Simulation summary

Task: estimate the CCSD(T)//ωB97X-D3(BJ) result for the gas-phase reaction e + VCl3I → VCl2I + Cl⁺ + 2e (remark: not checked against measurements; some of this molecule's thresholds have a large triples correction).
Answer: thermochemical threshold energy at 0 K 16.18 eV

Q: What does transition-state theory on optB88-vdW//r2SCAN+rVV10 give for the reaction O-H* + HfCl4 → O-HfCl3* + HCl at a full inhibitor layer of aniline (bound by aniline + OH* → C6H6N* + H2O; 2.3 per nm²), less one molecule per cell, on hydroxylated monoclinic ZrO2(-111), with 4.5 bridging OH per nm² (1.33 nm² cell, gas at 10 Pa) (remark: not checked against measurements; from a constrained structure, not a true saddle; the true top may be higher; with estimated vibrations)?
A: The Arrhenius activation energy of the reaction from the adsorbed state (250 °C) is 0.84 eV, the log10 of the rate constant of the reaction from the adsorbed state in s⁻¹ (250 °C) is 5.1 and the log10 of the reaction probability per collision (250 °C) is 0.0.

Q: What does rev-vdW-DF2 on r2SCAN+rVV10 geometries give for individual Mo atom on free-standing graphene with a pore-6 defect (six atoms of one ring removed) and 6 N substitutionals on the rim sites (remark: the same calculation in r2SCAN+rVV10 missed its lab check)?
A: The binding energy (at its deepest site, against the free atom, positive if bound) is 5.35 eV and the energy relative to an adatom on the pristine sheet (at its deepest site) is -5.00 eV.

Q: What does PBEsol on r2SCAN geometries give for one impact of a neutral 14.3 eV Xe atom on clean (111) surface of platinum (at peak projectile force in an impact at 45° to the surface normal on a slab at 0 K, incoming line at perpendicular distances of 1.63 and 1.95 Å from two uppermost Pt atoms) (remark: not checked against measurements; one trajectory, not a mean)?
A: The potential energy (relative to the slab at rest and the projectile far away) is 4.23 eV.

Q: What does TASK give for oxygen vacancy near the SiO2/Si(111) interface (2-coordinated site (all Si) in amorphous SiO2, 1.0 Å away from interface 2) (remark: one site in one model; not converged with the cell's size; the same calculation in HSE06 missed its lab check)?
A: The effective correlation energy U (charge +1) is -2.34 eV.

Q: What does rev-vdW-DF2 give for N(CH3)2 ligand transfer from adsorbed Ti(N(CH3)2)Cl2 to the Al-terminated γ-TiAl(110) surface to leave adsorbed TiCl2?
A: The Ti-N distance in the transition state (breaking bond) is 3.32 Å, the magnitude of the transition state's imaginary frequency (rigid slab) is 116 cm-1, the net Bader charge on the adsorbate in the transition state is -1.28 e and the zero-point correction to the forward barrier is -0.03 eV.

Q: What does DFT (r2SCAN) give for an O atom (bonded to 3 Ga; 3.08 Å from the defect) (the 3rd highest in shift of 3 such) at an O vacancy (charge 0; the missing O was bonded to 3 Ga; nearest metals Ga at 1.3 Å, Ga at 1.8 Å, Ga at 1.9 Å, Ga at 3.2 Å and Ga at 3.4 Å) in a-Ga2O3 (remark: not checked against measurements; a learned potential made the glass; includes a lasting rearrangement of the glass; with the core hole its sign may differ)?
A: The initial-state O 1s binding-energy shift (relative to its element's mean in the defect-free film) is -0.28 eV and the initial-state O 1s binding-energy shift (relative to the same atom without the defect) is 0.01 eV.

Q: What does PBE0-D3(BJ)/SMD//B3LYP-D4 with no outer waters give for [Ga(H2O)6]³⁺(aq) + CHO2⁻(aq) ⇌ [Ga(CHO2)(H2O)5]²⁺(aq) + H2O (ligand, in any protonation state: formate) (remark: the same calculation in ωB97M-V/SMD missed its lab check; the method's mean absolute error on like measurements is 8.8 log units)?
A: The log10 of the binding constant at 25 °C is 12.9.

Q: What does transition-state theory on r2SCAN-D4//PBE0-D3(BJ) give for the gas-phase reaction Nb(NtBu)(NEt2)3 → Nb(NtBu)(NHEt)(NEt2)2 + C2H4 (remark: not checked against measurements)?
A: The log10 of the high-pressure rate constant in s⁻¹ (200 °C) is -15.7, the log10 of the high-pressure rate constant in s⁻¹ (300 °C) is -10.6 and the log10 of the high-pressure rate constant in s⁻¹ (400 °C) is -7.0.

Q: What does DFT (r2SCAN) give for an interstitial Fe atom in wurtzite AlN (neutral defect with 2 unpaired electrons)?
A: The distance from Fe to N (the 3 nearest N) is 2.03 Å, the stretching force constant between Fe and N (the 3 nearest N) is 9.1 eV/Å², the distance from Fe to Al (the 3 nearest Al) is 2.26 Å, the stretching force constant between Fe and Al (the 3 nearest Al) is 7.3 eV/Å², the distance from Fe to Al (the 4th to 6th nearest Al) is 2.29 Å and the stretching force constant between Fe and Al (the 4th to 6th nearest Al) is 7.3 eV/Å².

Q: What does r2SCAN + Boltzmann transport with a constant mean free path give for CaNi2Zn3 in P6/mmm, hexagonal (r2SCAN-relaxed structure) (remark: this method missed its lab check; may not be converged; so anisotropic that a polycrystal's value can lie far from the mean)?
A: The ordinary weak-field Hall coefficient at 295 K (negative if electron-like) (field along a) is 1.52 ×10⁻¹⁰ m³/C, the ordinary weak-field Hall coefficient at 295 K (negative if electron-like) (field along c) is 0.592 ×10⁻¹⁰ m³/C and the ordinary weak-field Hall coefficient at 295 K (negative if electron-like) (averaged over directions) is 1.21 ×10⁻¹⁰ m³/C.

Task: estimate the PBE0-D3(BJ)/SMD//B3LYP-D4 result for the aqueous cleavage of the Si-C bond of Si(OH)3-CH2OH (a cluster model of a low-k film, as made or after a plasma) by F⁻ (3 additional explicit H₂O, etchant at 1 mol L⁻¹, associative reaction path) (remark: this method missed its lab check).
Answer: Gibbs energy barrier at 25 °C (largest rise from the reactants or any minimum reached first) 140.5 kJ/mol and log10 of the Eyring rate per bond in s⁻¹ (25 °C, 1 mol/L of etchant) -11.8